Compound	Space group	Method	Result	measured
BGO (Bi4Ge3O12)	-	DFT-HSE06	bulk modulus K 50 GPa	-
Pb	Fm-3m	revTPSS	shear modulus (isotropic average) 13.9 GPa; E_iso 38.1 GPa; orientation-averaged Poisson's ratio 0.366; second-order elastic constant C11 56.7 GPa; second-order elastic constant C12 42.8 GPa; second-order elastic constant C13 42.8 GPa	shear modulus 5.59 GPa (fcc), Young's modulus 16 GPa (thin rod), Poisson's ratio 0.44 (fcc), C11 49.66 GPa (fcc, single crystal, 296 K), C12 42.3 GPa (single crystal)